Simulation summary

1. I-42d ZnSnAs2(110) on Fm-3m Cs2ZrCl6(110): r2SCAN+rVV10 W_sep 0.129 J m-2, minimum interfacial distance 3.34 Å, interface dipole (ID) 0.0773 eV
2. Fm-3m Co2MnSi(110) on P4/mcc NbTe4(110): r2SCAN+rVV10 W_sep 1.69 J m-2, minimum interfacial distance 2.49 Å, contact potential difference V_CPD 0.823 eV
3. NaO(10-10) (P-62m)/La2Zr2O7(110) (Fd-3m): r2SCAN+rVV10 W_sep 1.14 J m-2, minimum interfacial distance 2.10 Å, interface dipole (ID) -1.79 eV
4. GaN(10-10) (P63mc)/CdO(100) (Fm-3m): r2SCAN+rVV10 W_sep 1.46 J m-2, minimum interfacial distance 1.95 Å, interface dipole (ID) 1.86 eV
5. LaTe(100) (Fm-3m)/PbBrF(001) (P4/nmm): r2SCAN+rVV10 (remark: this method failed a lab check: work of separation) W_sep 0.435 J m-2
6. XeF2(101) (I4/mmm)/GaN(100) (F-43m), fit 2: r2SCAN+rVV10 W_sep 1.85 J m-2, minimum interfacial distance 1.73 Å, interface dipole (ID) 1.55 eV
7. Pmmn Cu3Ge(001) on P63/mmc Zr(10-10): r2SCAN+rVV10 W_sep 3.33 J m-2, minimum interfacial distance 2.67 Å, contact potential difference V_CPD 0.858 eV
8. P21/m PbTi3O7(100) on Pm-3m SrTiO3(110): r2SCAN+rVV10 W_sep 1.34 J m-2, minimum interfacial distance 1.86 Å, interface dipole (ID) -0.453 eV